Rh3Pt in I4/mmm by vdW-DF-C09 => theoretical band gap 0.00 eV
CaMgAu2 in P4/mmm, neutral Mg vacancy, 32-atom cell, from the pure elements by optB88-vdW (remark: doubtful: it includes the strain energy of another functional's geometry) => formation energy 1.50 eV
Ti3Pd3Si2Ge in P-6 by mBEEF => volume 14.7 Å³ per atom
Ru3CuAl2 in P-3m1, (11-20) slab, 8.4 Å thick by DFT (PBEsol) => surface energy 2.38 J/m²
Mg2Ga2S5 in P-3m1, neutral hydrogen interstitial, 36-atom simulation cell by r2SCAN+D3(BJ) => theoretical widest gap near the Fermi level 2.076 eV, theoretical gap between filled and empty levels 0.000 eV
MgNiIn in Pnma, (010) slab, 8.6 Å thick by HSE06 hybrid DFT (remark: doubtful: it includes the strain energy of another functional's geometry) => surface energy 1.01 J/m²
La6TaO12 in R-3, neutral copper interstitial, 38-atom simulation cell by r2SCAN meta-GGA => largest shift of a host atom 0.366 Å
Ti2AgAl3 in Amm2, neutral Ag vacancy, 36-atom cell, from the pure elements by r2SCAN meta-GGA => formation energy 1.65 eV
Ca6NiSb2 in P-62m, (10-10) slab, 7.1 Å thick by HSE06 hybrid DFT (remark: doubtful: it includes the strain energy of another functional's geometry) => surface energy 0.57 J/m²
BaTiP2 in P4/nmm by r2SCAN meta-GGA => density of states within about 0.4 eV of the Fermi level 0.126 states/eV per atom
HgZnSSe in P2221, (110) slab, 8.1 Å thick by PET-MAD-S 1.6 (machine-learned potential) => surface energy 0.28 J/m²
Sr2CaIn2As4 in P-1, neutral missing calcium atom, 36-atom simulation cell, with respect to the elemental phases by r2SCAN meta-GGA (remark: doubtful: the cell's symmetry or starting geometry may have kept it from a lower structure) => formation energy 3.31 eV
Ti8Al4CN3 in P-3m1, oxygen on the nitrogen site (site 2 of 2), 16.7% O substitution by r2SCAN meta-GGA => lattice constant a 2.994 Å, lattice constant c 27.34 Å, mean distance from the doped site to its 6 nearest neighbours 2.140 Å, change in volume per atom -0.175 %
Au5Ag4 in I4/mmm, neutral Ag vacancy, 27-atom cell, Au-rich by DFT-LDA (remark: doubtful: it includes the strain energy of another functional's geometry) => formation energy 1.06 eV
Ca2Pt4AuSn3 in P-4m2, neutral Pt vacancy (site 1 of 3), 30-atom cell by DFT (PBEsol) => density of states within about 0.4 eV of the Fermi level 0.456 states/eV per atom
CdSnCl6 in R-3, (10-10) slab, 9.0 Å thick by BEEF-vdW (remark: doubtful: it includes the strain energy of another functional's geometry) => surface energy 0.17 J/m²